DFT results

crystal; case; theory; remark; result
a-InGaO (In:Ga = 1:2); "Ga atom (bonded to 5 O; 3.83 Å from the defect) at interstitial H (charge +1; as a hydroxyl; nearest metals Ga at 2.5 Å, In at 2.6 Å, Ga at 2.7 Å, Ga at 2.8 Å and In at 3.2 Å)"; r2SCAN meta-GGA; "such values missed their lab check; a learned potential made the glass"; "C_Q(⁷¹Ga) -12.8 MHz; EFG asymmetry parameter η 0.68"
amorphous In-Ga oxide (In:Ga = 2:1); "Ga atom (neighbours O at 1.80, 1.84, 1.87 and 1.94 Å; nearest metal Ga at 2.80 Å; 3.7 Å from the defect) at interstitial H (charge +1; as a hydroxyl; nearest metals Ga at 2.5 Å, In at 2.7 Å, In at 2.8 Å, Ga at 3.1 Å and In at 3.1 Å)"; r2SCAN meta-GGA; "such values missed their lab check; a learned potential made the glass; includes a lasting rearrangement of the glass"; "C_Q(⁷¹Ga) 17.8 MHz; EFG asymmetry parameter η 0.76"
a-GaZnO (Ga:Zn = 1:1); "Ga atom (bonded to 4 O; 3.27 Å from the defect) at an O vacancy (charge +2; the missing O was bonded to 4 Zn; nearest metals Zn at 2.3 Å, Zn at 2.5 Å, Zn at 2.7 Å, Zn at 2.7 Å and Ga at 3.3 Å)"; LAK on r2SCAN geometries; "such values missed their lab check; a learned potential made the glass"; C_Q(⁷¹Ga) -16.7 MHz
amorphous mixed oxide of indium, gallium and zinc in the atomic proportions 3:2:1; "Ga atom (bonded to 4 O; 2.45 Å from the defect) at an O vacancy (charge 0; the missing O was bonded to 1 In, 1 Ga and 1 Zn; nearest metals In at 1.8 Å, Ga at 2.5 Å, Zn at 2.6 Å, Zn at 2.7 Å and In at 3.3 Å)"; r2SCAN meta-GGA; "such values missed their lab check; a learned potential made the glass; it may ionize in a larger cell"; "C_Q(⁷¹Ga) 29.5 MHz; EFG asymmetry parameter η 0.22"
amorphous mixed oxide of indium, gallium and zinc in the atomic proportions 1:2:1; "Ga atom (bonded to 4 O; 3.10 Å from the defect) at an O vacancy (charge +2; the missing O was bonded to 2 Ga and 1 Zn; nearest metals Ga at 2.5 Å, Zn at 2.7 Å, Ga at 2.7 Å, Ga at 2.9 Å and Ga at 3.1 Å)"; r2SCAN meta-GGA; "such values missed their lab check; a learned potential made the glass"; "C_Q(⁷¹Ga) 10.2 MHz; EFG asymmetry parameter η 0.40"
amorphous mixed oxide of indium, gallium and zinc in the atomic proportions 2:3:1; "Ga atom (bonded to 5 O; 3.07 Å from the defect) at an O vacancy (charge +2; the missing O was bonded to 1 In and 2 Ga; nearest metals Ga at 2.0 Å, In at 2.0 Å, Ga at 3.0 Å, Ga at 3.1 Å and Ga at 3.5 Å)"; HSE06 on r2SCAN geometries; "such values missed their lab check; a learned potential made the glass"; C_Q(⁷¹Ga) -12.2 MHz
a-GaZnO (Ga:Zn = 5:1); Ga atom (bonded to 4 O at 1.81 to 1.88 Å) (the 3rd highest in coupling of 4 such), sample 6, generated by quenching, no defect introduced; r2SCAN meta-GGA; "such values missed their lab check; a learned potential made the glass"; "C_Q(⁷¹Ga) 13.4 MHz; EFG asymmetry parameter η 0.13"
a-InGaO (In:Ga = 3:1); "Ga atom (bonded to 4 O; 3.87 Å from the defect) at an O vacancy (charge 0; the missing O was bonded to 3 In; nearest metals In at 1.6 Å, In at 1.8 Å, In at 2.3 Å, Ga at 3.6 Å and In at 3.8 Å)"; LAK on r2SCAN geometries; "such values missed their lab check; a learned potential made the glass; the sign means little, as η is near 1"; C_Q(⁷¹Ga) 18.4 MHz
amorphous In-Ga-Zn oxide (In:Ga:Zn = 1:4:1); "Ga atom (bonded to 4 O; 3.45 Å from the defect) at an O vacancy holding one H (charge -1; as H on metal; the missing O was bonded to 1 In, 1 Ga and 2 Zn; nearest metals Zn at 1.9 Å, Zn at 2.0 Å, Ga at 2.2 Å, In at 2.2 Å and Ga at 3.4 Å)"; LAK on r2SCAN geometries; "such values missed their lab check; a learned potential made the glass; metals trap two of the electrons, and in HSE06 such forms are almost never as stable as charge +1; includes a lasting rearrangement of the glass"; C_Q(⁷¹Ga) 16.4 MHz
a-InGaO (In:Ga = 1:5); "Ga atom (bonded to 5 O; to 4 O without the defect; 3.85 Å from the defect) at an O vacancy (charge +2; the missing O was bonded to 2 In and 2 Ga; nearest metals Ga at 1.7 Å, Ga at 2.2 Å, In at 2.5 Å, In at 2.9 Å and Ga at 3.1 Å)"; HSE06 on r2SCAN geometries; "such values missed their lab check; a learned potential made the glass; includes a lasting rearrangement of the glass; the sign means little, as η is near 1"; C_Q(⁷¹Ga) 25.2 MHz
a-GaZnO (Ga:Zn = 1:2); "Ga atom (bonded to 4 O; to 5 O without the defect; 2.11 Å from the defect) at an O vacancy (charge +2; the missing O was bonded to 1 Ga and 3 Zn; nearest metals Ga at 2.1 Å, Zn at 2.4 Å, Zn at 2.4 Å, Zn at 2.6 Å and Zn at 3.3 Å)"; HSE06 on r2SCAN geometries; "such values missed their lab check; a learned potential made the glass; includes a lasting rearrangement of the glass"; C_Q(⁷¹Ga) 23.7 MHz
InGaZnO4 (amorphous); "Ga atom (bonded to 4 O; 3.25 Å from the defect) at an O vacancy holding one H (charge -1; as H on metal; the missing O was bonded to 2 In, 1 Ga and 1 Zn; nearest metals In at 1.8 Å, Zn at 1.9 Å, Ga at 2.3 Å, In at 2.6 Å and Zn at 3.0 Å)"; HSE06 on r2SCAN geometries; "such values missed their lab check; a learned potential made the glass; it may ionize in a larger cell; metals trap two of the electrons, and in HSE06 such forms are almost never as stable as charge +1"; C_Q(⁷¹Ga) 20.4 MHz
amorphous Ga2O3; "Ga atom (bonded to 5 O; 2.94 Å from the defect) at an O vacancy with one H 2.3 Å away (charge -1; as H on metal; the missing O was bonded to 3 Ga; the metals nearest to the vacant site are Ga at 1.0 Å, Ga at 1.7 Å, Ga at 3.0 Å, Ga at 3.5 Å and Ga at 3.6 Å)"; HSE06 on r2SCAN geometries; "such values missed their lab check; a learned potential made the glass; metals trap two of the electrons; includes a lasting rearrangement of the glass"; C_Q(⁷¹Ga) -8.7 MHz
a-InGaO (In:Ga = 1:1); Ga atom (bonded to 5 O at 1.87 to 2.16 Å), sample 8, generated by quenching, no defect introduced; HSE06 on r2SCAN geometries; "such values missed their lab check; a learned potential made the glass"; C_Q(⁷¹Ga) -17.8 MHz
a-GaZnO (Ga:Zn = 1:5); Ga atom (bonded to 4 O at 1.84 to 1.89 Å), sample 4, generated by quenching, no defect introduced; HSE06 on r2SCAN geometries; "such values missed their lab check; a learned potential made the glass"; C_Q(⁷¹Ga) 11.7 MHz
amorphous mixed oxide of indium, gallium and zinc in the atomic proportions 2:1:1; "Ga atom (bonded to 5 O; 3.05 Å from the defect) at two interstitial H from a split H2 (charge 0; as one H on metal and a hydroxyl; the metals nearest to either H are In at 1.7 Å, Zn at 2.5 Å, Ga at 2.6 Å, In at 2.6 Å and Ga at 3.0 Å)"; r2SCAN meta-GGA; "such values missed their lab check; a learned potential made the glass; the structure isn't a minimum in HSE06"; "C_Q(⁷¹Ga) -16.5 MHz; EFG asymmetry parameter η 0.65"
amorphous Ga-Zn oxide (Ga:Zn = 2:1); "Ga atom (bonded to 4 O; 3.23 Å from the defect) at an O vacancy (charge 0; the missing O was bonded to 2 Ga and 1 Zn; nearest metals Zn at 1.6 Å, Ga at 1.7 Å, Ga at 2.4 Å, Ga at 3.1 Å and Ga at 3.2 Å)"; r2SCAN meta-GGA; "such values missed their lab check; a learned potential made the glass"; "C_Q(⁷¹Ga) 14.2 MHz; EFG asymmetry parameter η 0.80"
amorphous mixed oxide of indium, gallium and zinc in the atomic proportions 1:1:2; Ga atom (bonded to 4 O at 1.84 to 1.95 Å), sample 8, generated by quenching, no defect introduced; HSE06 on r2SCAN geometries; "such values missed their lab check; a learned potential made the glass"; C_Q(⁷¹Ga) -21.6 MHz
amorphous mixed oxide of indium, gallium and zinc in the atomic proportions 1:3:2; "Ga atom (bonded to 4 O; 2.43 Å from the defect) at an O vacancy holding two H (charge +2; as one H on metal and a hydroxyl; the missing O was bonded to 1 Ga and 3 Zn; nearest metals Zn at 1.8 Å, Zn at 1.9 Å, Ga at 2.2 Å, Zn at 2.9 Å and Ga at 3.3 Å)"; HSE06 on r2SCAN geometries; "such values missed their lab check; a learned potential made the glass"; C_Q(⁷¹Ga) -12.9 MHz
amorphous mixed oxide of indium, gallium and zinc in the atomic proportions 2:1:2; "Ga atom (bonded to 5 O; 3.89 Å from the defect) at interstitial H (charge +1; as a hydroxyl; nearest metals Ga at 2.4 Å, Zn at 2.4 Å, Ga at 2.9 Å, Zn at 3.0 Å and In at 3.3 Å)"; r2SCAN meta-GGA; "such values missed their lab check; a learned potential made the glass"; "C_Q(⁷¹Ga) -17.9 MHz; EFG asymmetry parameter η 0.27"